When ZrNbNiP (space group P21/m) is calculated with PET-OMat-S (machine-learned potential), the lowest optical phonon frequency at Γ (imaginary shown as negative) is 115.0 cm-1. We ran hybrid DFT (HSE06) on a neutral vacancy on the Ag sublattice in Au2Ag (space group No. 63) (periodic cell with 36 atoms) and found that its D(E) averaged from about 0.4 eV below to about 0.4 eV above EF is 0.231 states/eV per atom. We ran DFT (r2SCAN) on Hf5MoRu4 (space group No. 123) and found that its volume is 17 Å³/atom. We ran DFT (r2SCAN) on TiTa2NbC4 (space group I-4m2) and found that its volume is 11 Å³/atom. We ran r2SCAN+D3(BJ) on a neutral vacancy on the Te sublattice (site 3 of 4) in Hf3SSeTe4 (space group No. 156) (periodic cell with 36 atoms) and found that its average outward displacement of the defect's nearest neighbors is -0.001 Å and its maximum host-atom displacement is 0.041 Å. We ran SG4 on a Mg3La2Zn3(11-20) slab (space group No. 160) (10.0 Å thin film) and found that its computed band gap is 0.0 eV. We ran DFT (r2SCAN) on an Y substitutional on Sc in LaLuSc2O6 (space group No. 44) (1 out of 6) and found that its a-axis lattice constant is 5.728 Å, its b-axis length is 8.170 Å, its c is 5.610 Å, its ⟨dNN⟩ (dopant site, 6-fold coordination) is 2.213 Å and its change in cell volume per atom is 2.728 %. We ran r2SCAN+rVV10 on a Co6BSn2(111) slab (space group No. 225) (12.9 Å thin film) (remark: doubtful: it includes the strain energy of another functional's geometry) and found that its γ_surf is 1.6 J m⁻². We ran hybrid DFT (HSE06) on a neutral vacancy on the Ge sublattice (next to 1 Ge, 4 Si and 5 W) in W3MoGe4Si4 (space group No. 99) (48-atom supercell, referenced to the pure elements) (remark: doubtful: it includes the strain energy of another functional's geometry) and found that its formation energy E_f is 2.3 eV. When a Ti substitutional on Cr in K2LiCrF6 (space group No. 225) (1 out of 4) is calculated with DFT-PBEsol, the energy of substitution is -2.3 eV. We ran DFT (r2SCAN) on Co2AgCu2 (space group No. 160) and found that its D(E) averaged from about 0.4 eV below to about 0.4 eV above EF is 0.550 states/eV per atom, its DOS spin polarization near EF is -52.39 % and its maximum local spin moment is 1.980 μ_B. We ran DFT-PBEsol on IrCo (space group No. 141) and found that its bulk modulus is 313 GPa. When a B substitutional on Se (site 3 of 3) in ZrSe3 (space group No. 11) (1 out of 24) is calculated with MACE-MPA-0 (machine-learned potential) (remark: doubtful: it includes the strain energy of another functional's geometry), the energy of substitution is 3.9 eV. We ran hybrid DFT (HSE06) on hexagonal Y2O3 (space group No. 164) and found that its computed largest eigenvalue gap in the neighborhood of the Fermi level is 5.770 eV and its computed HOMO-LUMO gap is 5.770 eV. Experimentally, Y2O3 (cubic, Ia-3) has a band gap of 5.6 eV. When an Au substitutional on Cu in LaYCu2 (space group No. 225) (1 out of 16) is calculated with DFT (r2SCAN), the a-axis lattice constant is 7.142 Å, the ⟨dNN⟩ (dopant site, 8-fold coordination) is 3.126 Å and the change in cell volume per atom is 0.809 %. When a MgRh4Ge6(001) slab (space group No. 121) (9.0 Å thin film) is calculated with PET-OMAD-S (machine-learned potential), the γ_surf is 1.5 J m⁻².